DFT results

| formula | space group | method | result |
|---|---|---|---|
| MgNi4S5 | P63/mmc, no. 194 | r2SCAN+rVV10 | formation energy per atom -0.7 eV per atom |
| Rh2WO6 | P42/mnm, no. 136 | DFT-HSE06 | calculated Eg^dir 1.34 eV; calculated band gap including spin-orbit coupling 1.21 eV |
| Ca2Ag(PO4)2 | P-1 | DFT-r2SCAN | rigidity modulus 30 GPa; E 79 GPa |
| LaMg2GaO5 | P21/c | DFT-r2SCAN | density 5.61 g/cc; signed distance to the hull of all other phases (positive above) 134 meV/atom; E_coh 5.55 eV per atom |
| YZn11 | Pm-3m | DFT-r2SCAN | total magnetic moment per atom 0.0 Bohr magnetons per atom |
| BTe2O4F3 | Pc, no. 7 | HSE06+D3 | calculated Eg^dir 5.08 eV; density 4.51 g/cc; signed distance to the hull of all other phases (positive above) 13 meV/atom |
| CoBO3 | R-3c, no. 167 | r2SCAN+U | formation energy per atom -1.9 eV per atom |
| Ba2AgC | P-1, no. 2 | DFT-r2SCAN | density 4.91 g/cc; signed distance to the hull of all other phases (positive above) 21 meV/atom; E_coh 3.81 eV per atom; total DOS at the Fermi energy 0.63 per eV per atom |